Crystal & Symmetry & Functional & Mean atomic volume [Å³/atom] \\
\hline
Tm$_2$ZrO$_5$ & C2/m & r2SCAN0 & 15.0 \\
Cu$_2$Nb$_4$O$_{11}$ & C2/c & r2SCAN+U & 12.3 \\
InRhO$_3$ & R-3 & DFT-r2SCAN & 11.7 \\
cadmium pertechnetate (CdTc$_2$O$_8$) & P-3m1 & optB86b-vdW & 15.6 \\
LiBa$_2$C$_3$F & P4/mbm & DFT-r2SCAN & 17.3 \\
RaNiO$_3$ & P6$_3$/mmc & r2SCAN+U & 14.0 \\
Ca$_2$BeN$_2$ & I4/mmm & DFT-r2SCAN & 14.4 \\
Nb4CoGe & P4/mcc & DFT-r2SCAN & 16.3 \\